crystal, space group, theory, cell volume per atom [Å^3/atom]
InAlPAs, "P-4m2, #115", GGA-PBEsol, 24